Relaxed structures from a DFT study of interstitial O near the interface of amorphous HfO2 on amorphous InGa3Zn2O8

They can include metastable forms and reference structures, such as a clean host or a free molecule. Learned potentials proposed many of the starting structures, and made any amorphous part.

A periodic cell (Ga30Hf40In10O161Zn20), relaxed in HSE06:
261
Lattice="11 0 0 0 11 0 0 0 25.96" pbc="T T T"
O 6.271 8.4 0.016
Ga 0.855 4.873 0.159
O 0.629 1.353 0.388
Ga 1.802 9.37 0.559
O 4.505 5.764 0.719
O 4.302 10.982 0.665
O 0.511 8.078 0.831
O 10.267 5.862 0.936
O 3.436 8.463 0.909
Zn 4.753 1.893 0.968
In 9.76 2.421 1.106
O 7.705 9.962 1.315
Zn 7.289 0.844 1.729
O 1.823 5.501 1.655
O 7.183 5.855 1.702
Zn 7.068 7.966 1.794
In 9.77 9.805 1.859
O 1.019 10.366 1.949
Zn 5.691 4.583 2.032
Ga 1.399 1.276 2.146
O 6.205 2.611 2.122
Ga 4.497 9.759 2.096
O 3.146 2.013 2.174
Ga 0.515 6.765 2.259
O 0.59 3.002 2.424
In 3.468 6.747 2.45
O 9.014 7.776 2.36
O 9.333 0.855 2.508
O 8.91 3.731 2.519
Ga 8.906 5.616 2.517
Zn 2.607 3.832 2.689
O 5.213 8.059 2.867
O 5.785 0.028 3.015
O 1.727 7.832 3.147
O 4.238 4.872 3.348
O 10.607 5.774 3.542
O 3.327 10.16 3.46
Zn 7.529 2.945 3.557
Zn 4.066 0.996 3.681
Ga 1.499 9.635 3.736
Ga 0.172 4.053 3.917
O 10.31 9.603 3.993
O 1.168 0.715 4.095
O 8.205 6.006 4.298
In 10.088 0.762 4.546
In 9.058 7.915 4.514
Ga 6.74 10.586 4.502
O 1.914 4.27 4.567
Ga 5.454 7.804 4.718
O 7.095 8.816 4.68
O 3.52 6.845 4.861
O 8.06 0.803 5.053
O 10.261 2.931 5.056
O 6.658 3.515 5.104
Ga 3.511 4.987 5.156
O 3.724 1.927 5.264
Ga 7.267 5.143 5.577
O 1.624 9.249 5.591
O 5.939 6.381 5.736
O 5.868 0.125 6.035
In 1.957 1.173 6.006
Ga 2.786 7.971 6.096
Zn 5.143 2.799 6.173
O 4.596 8.61 6.363
O 9.73 7.842 6.478
O 10.827 0.267 6.603
Zn 0.022 9.263 6.705
Ga 7.448 0.922 6.842
Ga 10.511 3.32 6.832
O 4.142 4.431 6.82
Ga 4.757 10.264 7.192
O 1.151 2.599 7.285
O 7.962 5.145 7.307
O 10.551 5.078 7.293
Zn 5.74 7.179 7.436
O 3.051 10.947 7.387
O 6.385 2.227 7.593
O 9.182 2.263 7.643
Ga 9.161 6.552 7.666
O 2.099 7.327 7.662
O 8.341 10.654 7.913
Zn 0.968 5.83 8.211
Ga 9.942 0.572 8.256
O 7.433 7.576 8.356
In 7.764 3.519 8.684
Ga 4.298 4.561 8.743
O 0.43 9.724 8.686
O 5.825 10.334 8.679
O 4.617 6.535 8.871
Ga 2.217 10.236 8.883
Zn 1.908 2.466 8.978
Ga 7.509 9.324 9.049
Zn 5.558 1.41 9.241
O 3.881 2.761 9.202
O 10.233 6.839 9.251
Ga 2.947 7.285 9.374
O 3.555 9.091 9.415
O 2.426 5.296 9.47
O 6.091 4.54 9.597
O 2.095 0.673 9.983
O 9.93 0.882 10.091
O 7.259 1.944 10.093
Ga 10.812 8.643 10.109
In 6.377 6.564 10.251
O 9.003 9.179 10.311
O 8.906 4.12 10.481
O 1.497 7.712 10.519
O 1.026 2.954 10.649
O 6.437 8.768 10.632
Ga 9.61 5.839 10.731
Ga 4.835 9.776 10.665
O 4.964 0.587 10.914
Zn 0.58 0.479 11.148
Ga 8.342 0.825 11.089
Ga 1.794 4.573 11.131
In 3.431 1.877 11.253
O 8.165 6.735 11.325
Zn 7.191 3.43 11.504
O 0.126 5.256 11.607
O 3.428 3.923 11.709
O 4.928 6.598 11.739
O 0.412 9.612 11.777
In 10.231 3.074 12.012
Ga 8.046 8.644 11.952
O 4.032 9.184 12.242
O 7.804 10.577 12.331
Ga 1.495 8.111 12.376
O 8.273 2.065 12.525
Ga 4.571 5.04 12.528
O 10.896 1.212 12.818
O 10.668 7.342 12.822
O 6.114 4.1 12.863
O 2.784 0.933 12.955
O 2.204 6.405 12.951
Zn 5.369 8.009 13.077
O 1.226 3.642 13.319
O 9.724 8.258 13.393
O 7.191 8.085 13.48
Zn 10.373 10.23 13.488
O 9.71 4.257 13.692
Zn 3.407 10.204 13.684
Hf 0.365 5.473 13.775
Hf 7.394 0.812 14.111
Hf 1.448 1.852 14.118
O 1.971 8.62 14.199
O 4.351 5.28 14.399
Zn 8.38 7.048 14.618
O 5.676 2.071 14.701
Hf 3.134 6.911 14.805
O 8.882 10.72 14.815
Hf 5.863 4.071 14.953
O 4.78 8.044 14.974
O 0.528 10.932 15.09
O 8.395 2.203 15.329
O 7.477 5.159 15.325
O 6.039 10.658 15.251
O 1.664 5.571 15.393
O 10.145 6.002 15.43
O 2.885 2.388 15.512
O 3.262 10.595 15.558
O 0.179 2.394 15.669
Hf 9.253 4.079 15.732
Hf 9.88 0.91 16.116
Hf 4.552 1.046 16.097
Hf 1.49 9.508 16.18
O 7.779 7.734 16.343
Hf 6.084 8.91 16.427
O 2.553 7.665 16.661
O 10.906 8.15 16.722
O 5.54 4.06 16.948
Hf 1.775 3.079 17.123
O 10.941 4.22 17.081
Hf 0.66 6.269 17.05
O 5.359 7.254 17.536
O 10.132 10.444 17.508
O 5.907 1.279 17.591
O 8.443 4.425 17.586
Hf 6.848 5.777 17.76
Hf 9.09 8.553 17.766
O 7.473 9.801 17.827
O 9.456 1.908 17.89
O 3.488 2.016 17.894
O 4.925 9.771 17.941
O 2.172 10.11 17.909
O 2.158 4.896 18.027
O 1.018 1.799 18.462
Hf 3.608 8.165 18.455
Hf 5.291 2.955 18.74
O 8.194 6.939 18.767
Hf 9.987 3.73 18.882
O 10.717 5.853 18.896
O 1.604 7.601 19.035
Hf 6.368 0.003 19.193
Hf 10.037 0.485 19.251
Hf 2.656 0.576 19.294
O 6.02 4.913 19.347
O 10.088 8.522 19.557
O 3.776 6.546 19.692
O 6.89 2.189 19.775
Hf 1.731 5.696 19.915
O 4.608 0.978 19.973
O 3.233 9.499 20.113
O 8.325 10.861 20.108
O 8.78 4.588 20.215
O 0.753 10.873 20.169
O 0.671 3.952 20.285
O 4.236 3.491 20.412
O 9.837 2.148 20.452
Hf 9.433 6.553 20.45
Hf 0.923 8.85 20.541
O 6.125 9.798 20.921
O 2.349 1.695 21.097
Hf 4.714 5.383 21.141
Hf 7.593 3.301 21.298
O 0.373 6.851 21.284
O 8.061 7.743 21.357
Hf 0.536 2.35 21.52
O 2.619 5.614 21.733
Hf 8.071 9.684 21.809
O 6.605 4.949 21.945
Hf 4.355 9.095 21.859
O 10.255 9.54 21.935
Hf 4.21 2.049 21.966
O 5.28 7.226 22.008
O 2.267 8.477 22.147
O 4.216 0.008 22.522
O 6.221 2.179 22.505
O 9.094 5.71 22.454
O 8.688 2.835 22.938
O 4.219 3.998 22.876
Hf 7.208 6.712 22.937
O 0.454 3.504 23.126
Hf 1.618 6.802 23.064
O 0.419 0.967 23.225
O 7.163 8.75 23.486
O 8.651 10.788 23.504
Hf 10.644 10.19 23.75
Hf 9.638 4.405 23.87
O 3.151 1.74 24.024
O 0.312 8.242 23.964
O 4.262 8.959 24.012
Hf 7.098 2.226 24.413
O 3.092 6.386 24.395
O 0.294 5.821 24.497
O 5.776 5.992 24.454
Hf 3.918 10.895 24.558
O 6.071 0.34 24.699
Hf 1.257 2.202 24.664
O 8.466 6.63 24.715
Hf 4.127 4.506 24.754
O 8 3.974 25.028
O 1.925 10.323 24.974
Hf 7.483 9.966 25.151
Hf 4.614 7.484 25.348
O 5.402 3.032 25.395
O 2.314 3.852 25.445
Hf 10.183 7.388 25.391
O 10.658 3.514 25.532
O 9.59 9.435 25.509
Zn 7.201 5.535 25.792
O 8.205 1.331 25.908

A periodic cell (Ga30Hf40In10O161Zn20, charge +2, net moment 2 μB), relaxed in HSE06:
261
Lattice="11 0 0 0 11 0 0 0 25.96" pbc="T T T"
O 6.31 8.511 0.143
Ga 0.84 4.864 0.17
O 0.616 1.332 0.375
Ga 1.798 9.357 0.555
O 4.525 5.794 0.745
O 4.298 10.994 0.654
O 0.443 8.119 0.892
O 3.431 8.466 0.915
Zn 4.716 1.915 0.95
O 10.238 5.862 0.963
In 9.76 2.367 1.089
O 7.591 10.022 1.223
Zn 7.214 0.926 1.704
O 1.811 5.497 1.657
O 7.199 5.781 1.702
In 9.839 9.733 1.83
Zn 7.015 7.796 1.856
O 1.059 10.37 1.95
Ga 1.406 1.27 2.133
Zn 5.683 4.55 2.057
Ga 4.503 9.763 2.082
O 3.139 2.016 2.167
O 6.173 2.598 2.156
Ga 0.513 6.745 2.281
O 8.926 7.844 2.344
O 9.265 0.728 2.432
O 0.569 2.981 2.413
O 8.886 3.635 2.528
Ga 8.908 5.515 2.526
In 3.466 6.739 2.461
Zn 2.6 3.826 2.695
O 5.217 8.046 2.868
O 5.792 0.022 2.988
O 1.723 7.822 3.156
O 4.224 4.855 3.35
O 10.582 5.742 3.54
O 3.35 10.153 3.467
Zn 7.533 2.862 3.632
Zn 4.073 0.998 3.674
Ga 1.52 9.638 3.733
Ga 0.167 4.019 3.919
O 10.317 9.577 3.983
O 1.15 0.714 4.081
O 8.179 5.996 4.27
In 10.072 0.712 4.521
In 9.03 7.909 4.502
Ga 6.73 10.595 4.489
O 1.896 4.264 4.567
Ga 5.442 7.818 4.724
O 7.085 8.83 4.686
O 3.519 6.837 4.842
O 8.029 0.872 4.982
O 10.24 2.892 5.036
O 6.636 3.521 5.126
O 3.701 1.95 5.237
Ga 3.499 4.98 5.152
Ga 7.249 5.15 5.576
O 1.619 9.269 5.586
O 5.928 6.391 5.732
O 5.86 0.155 6.008
In 1.935 1.207 5.984
Ga 2.772 7.974 6.053
Zn 5.11 2.803 6.178
O 4.574 8.625 6.344
O 9.706 7.834 6.463
O 10.796 0.251 6.583
Zn 0.007 9.247 6.688
Ga 7.444 0.986 6.805
Ga 10.455 3.292 6.815
O 4.107 4.431 6.823
Ga 4.735 10.29 7.154
O 1.097 2.591 7.288
O 10.5 5.056 7.263
O 7.929 5.156 7.315
Zn 5.697 7.176 7.43
O 3.035 10.995 7.37
O 6.337 2.227 7.6
O 9.108 2.238 7.605
O 2.061 7.297 7.592
Ga 9.143 6.551 7.658
O 8.302 10.656 7.845
Zn 0.982 5.757 8.087
Ga 9.906 0.546 8.227
O 7.389 7.583 8.351
In 7.713 3.519 8.679
Ga 4.255 4.543 8.742
O 0.402 9.718 8.686
O 5.79 10.328 8.654
Ga 2.178 10.279 8.844
O 4.581 6.537 8.87
Zn 1.855 2.472 8.987
Ga 7.459 9.347 8.967
Zn 5.519 1.378 9.242
O 3.839 2.74 9.213
O 10.22 6.845 9.24
Ga 2.9 7.28 9.288
O 3.499 9.098 9.343
O 2.388 5.277 9.399
O 6.044 4.534 9.584
O 2.048 0.684 9.997
O 9.891 0.87 10.059
O 7.201 1.953 10.099
Ga 10.804 8.605 10.104
In 6.355 6.537 10.219
O 8.954 9.207 10.265
O 8.882 4.112 10.474
O 1.525 7.702 10.5
O 0.912 3.029 10.606
O 6.329 8.759 10.62
Ga 4.716 9.739 10.635
Ga 9.585 5.815 10.694
O 4.896 0.529 10.913
Zn 0.516 0.413 11.11
Ga 8.308 0.837 11.06
Ga 1.731 4.616 11.07
In 3.414 1.889 11.261
O 8.161 6.767 11.275
Zn 7.179 3.425 11.516
O 0.119 5.391 11.645
O 3.372 3.965 11.657
O 4.964 6.595 11.769
Ga 7.885 8.715 11.796
O 0.403 9.531 11.799
In 10.225 3.06 12.027
O 3.761 9.088 12.191
Ga 1.896 8.253 12.281
O 7.719 10.597 12.285
O 8.3 2.061 12.509
Ga 4.526 5.032 12.532
O 10.946 1.189 12.79
O 6.063 4.072 12.845
O 2.848 0.933 12.99
O 2.231 6.475 12.988
Zn 5.428 7.925 13.1
O 10.723 7.412 13.151
O 1.256 3.615 13.29
O 7.303 8.102 13.418
Zn 10.447 10.282 13.483
O 9.744 4.257 13.691
Hf 0.444 5.415 13.811
O 9.931 8.195 13.812
Zn 3.445 10.2 13.75
Hf 7.401 0.808 14.108
Hf 1.476 1.835 14.131
O 2.021 8.657 14.256
O 4.385 5.306 14.405
Zn 8.274 6.937 14.644
O 5.692 2.076 14.7
Hf 3.162 6.935 14.845
O 8.931 10.724 14.755
Hf 5.888 4.075 14.95
O 4.836 8.079 14.933
O 0.582 10.964 15.103
O 8.395 2.183 15.326
O 7.527 5.139 15.26
O 6.07 10.659 15.253
O 1.742 5.535 15.422
O 2.889 2.393 15.525
O 10.228 5.924 15.476
O 0.14 2.434 15.619
O 3.309 10.602 15.615
Hf 9.315 4.034 15.748
Hf 9.897 0.906 16.098
Hf 4.577 1.072 16.108
Hf 1.497 9.506 16.216
O 7.787 7.725 16.349
Hf 6.111 8.929 16.467
O 2.582 7.672 16.688
O 10.935 8.123 16.732
O 5.583 4.072 16.952
Hf 1.808 3.083 17.148
O 10.985 4.186 17.134
Hf 0.691 6.239 17.066
O 5.37 7.25 17.526
O 10.191 10.432 17.479
O 5.928 1.282 17.597
O 8.468 4.44 17.574
Hf 6.864 5.779 17.796
Hf 9.126 8.542 17.766
O 7.519 9.815 17.812
O 9.481 1.908 17.87
O 3.519 2.029 17.905
O 2.212 10.083 17.942
O 4.971 9.762 17.994
O 2.195 4.892 18.057
O 1.049 1.761 18.442
Hf 3.628 8.164 18.483
Hf 5.312 2.959 18.75
O 8.217 6.949 18.782
Hf 9.997 3.729 18.901
O 10.74 5.856 18.914
O 1.631 7.598 19.068
Hf 6.398 0.012 19.198
Hf 10.08 0.482 19.223
Hf 2.687 0.57 19.302
O 6.059 4.907 19.379
O 10.113 8.535 19.564
O 3.803 6.54 19.712
O 6.916 2.193 19.774
Hf 1.752 5.695 19.939
O 4.636 0.989 19.982
O 3.257 9.498 20.143
O 8.364 10.86 20.094
O 8.8 4.603 20.236
O 0.778 10.882 20.183
O 0.69 3.944 20.291
O 9.865 2.14 20.43
O 4.262 3.502 20.43
Hf 9.461 6.564 20.464
Hf 0.95 8.859 20.562
O 6.157 9.815 20.929
O 2.371 1.702 21.091
Hf 4.723 5.393 21.171
Hf 7.586 3.326 21.29
O 0.391 6.858 21.31
O 8.085 7.752 21.369
Hf 0.552 2.33 21.511
O 2.635 5.631 21.766
Hf 8.112 9.696 21.782
Hf 4.389 9.111 21.867
Hf 4.215 2.061 21.972
O 6.615 4.966 21.98
O 5.298 7.237 22.021
O 10.299 9.532 21.954
O 2.282 8.494 22.186
O 4.218 0.019 22.526
O 6.221 2.205 22.505
O 9.109 5.732 22.492
O 8.689 2.833 22.916
O 4.227 4.016 22.905
Hf 7.22 6.732 22.942
O 0.468 3.497 23.123
Hf 1.626 6.823 23.085
O 0.445 0.967 23.225
O 7.141 8.788 23.472
O 8.687 10.803 23.478
Hf 9.669 4.376 23.843
Hf 10.687 10.19 23.765
O 3.156 1.751 24.037
O 0.315 8.239 24.008
O 4.309 8.973 24.036
Hf 7.074 2.263 24.395
O 3.107 6.436 24.445
O 0.286 5.824 24.525
O 5.789 6.04 24.486
Hf 3.908 10.905 24.556
O 6.057 0.383 24.661
Hf 1.262 2.21 24.663
O 8.421 6.712 24.747
Hf 4.119 4.536 24.774
O 8.03 3.975 25.018
O 1.911 10.302 24.962
Hf 7.498 10.034 25.051
O 5.41 3.073 25.417
Hf 10.159 7.382 25.408
Hf 4.633 7.508 25.366
O 10.656 3.505 25.537
O 2.315 3.864 25.451
O 9.581 9.47 25.535
Zn 7.219 5.513 25.782
O 8.172 1.307 25.891
